Simulation summary

We ran r2SCAN on the (110) facet of Ca₆Ag₁₆N [Im-3m, #229] (Ca₂Ag₄N termination above 2 Ca and, on the other side, 2 Ca termination above Ag) and found that its average surface formation energy is 0.85 J m-2 and its directionally averaged mean tensile surface stress f is 0.6 N/m.
When the (10-1) facet of C₁₂H₁₂Dy₂N₂O₁₆ [P-1, #2] (H (out of HO) termination above H (out of DyH), a half layer of O, H, O, a half layer of O, Dy (out of DyH), 2 C, O (out of HO) and H, from the bulk band edges) is calculated with r2SCAN+rVV10 (remark: 4f levels left out), the ionization potential is 7.2 eV.
We ran r2SCAN+rVV10 with HSE06 band edges on substitutional Fe on the Mg site in spinel Y₂MgSe₄ and found that its free-to-bound emission linewidth at 300 K (electron capture in charge state +1) is 0.35 eV.
When a defect pair of K at an interstitial site and substitutional Zr on the Si site in α-quartz SiO₂ [P3₂21, #154] is calculated with HSE06 (remark: the host may rearrange around Zr_Si–K_i(-1); Zr_Si–K_i(-1) may not be converged; shallow levels aren't counted), the lowest stable charge state q_min is -1 e.
When the (010) facet of ScB₂C₂ [Pbam, #55] (BC termination above BC) is calculated with r2SCAN, the work function is 5.9 eV.
We ran r2SCAN on the (100) facet of ScFe₂Si₂ [Pbcm, #57] (Si termination above Fe) and found that its mean in-plane tensile surface stress is 1.4 N/m.
When Ca₂CoIr [R3m, #160] is calculated with r2SCAN+rVV10, the closest Co–Ir contact distance is 2.34 angstrom, the closest Ca–Co contact distance is 3.02 angstrom and the closest Ca–Ir contact distance is 3.03 angstrom.
When the (100) facet of CuScSnSeS₂ [Cmcm, #63] (CuScSnSeS₂ termination above CuScSnSeS₂) is calculated with r2SCAN, the mean in-plane tensile surface stress is 0.4 N/m.
When the (11-21) facet of Sc₃Ru₃As₂P [P-62m, #189] (RuP termination above Sc and, on the other side, 2 As termination above 2 Sc) is calculated with r2SCAN, the average surface formation energy is 1.51 J m-2 and the directionally averaged mean tensile surface stress f is 1.2 N/m.
We ran DD-RSH-CAM on In on Cd's site in AgCdAlTe3 [Cm] and found that its charge-state transition level (+1/-1) referenced to the VBM is 1.49 eV and its charge-state transition level (+1/-1) under the CBM is 0.16 eV.
We ran r2SCAN+rVV10 with HSE06 band edges on a Cd interstitial in CdS [P6₃mc, #186] (remark: further charges may be stable) and found that its no-phonon line energy for hole trapping by the defect in charge state +1 is 1.76 eV, its d_FC (hole capture, initial charge state +1) is 0.40 eV, its emission maximum assuming radiative hole capture by a center of charge +1 is 1.37 eV and its emission linewidth at 300 K for hole capture by the +1 charge state is 0.35 eV.
When substitutional Sb on the Te site in MgGeTeO₆ [P-31c, #163] is calculated with r2SCAN with HSE06 band edges (remark: further charges may be stable), the free-to-bound emission linewidth at 300 K (electron capture in charge state 0) is 0.71 eV.
When substitutional F on the S site in Ag₂TeS₃ [Cc, #9] (Wyckoff position 4a at (0.26, 0.46, 0.68), chemical potentials most favourable to the defect) is calculated with r2SCAN with HSE06 band edges, the defect formation energy of the +1 charge state for E_F at the valence band edge is -0.25 eV, the defect formation energy of the 0 charge state for E_F at the valence band edge is 1.16 eV and the defect formation energy of the -1 charge state for E_F at the valence band edge is 2.24 eV.
We ran r2SCAN+rVV10 with HSE06 band edges on Y on Al's site in Ba2YAlSe5 [P-1] and found that its zero-phonon line for electron capture in charge state +1 is 2.18 eV, its structural relaxation energy after a defect of charge +1 captures an electron is 0.76 eV, its avg. phonon energy (e⁻ capture at q = +1) is 19 meV, its lower limit of the Huang-Rhys parameter for electron capture at q = +1 is 41.0, its classical barrier for nonradiative electron capture in the +1 charge state is 0.66 eV and its luminescence band maximum for radiative capture of an electron by the defect with charge +1 is 1.41 eV.
When substitutional Li on the Mg site in MgHg₃Se₄ [P-43m, #215] is calculated with r2SCAN+rVV10 with HSE06 band edges (remark: further charges may be stable), the charge-state transition level (+1/-1) referenced to the VBM is 0.07 eV and the charge-state transition level (+1/-1) under the CBM is 0.69 eV.
We ran r2SCAN+rVV10 with HSE06 band edges on S on Cd's site in MgCd4S5 [I-4] and found that its no-phonon line energy for hole trapping by the defect in charge state -1 is 1.75 eV, its d_FC (hole capture, initial charge state -1) is 0.86 eV, its mean phonon energy ħω for hole capture at q = -1 is 16 meV, its lower limit on the Huang–Rhys factor for hole capture by a center of charge -1 is 52.5, its classical hole capture barrier (q = -1) is 0.23 eV and its emission maximum assuming radiative hole capture by a center of charge -1 is 0.89 eV.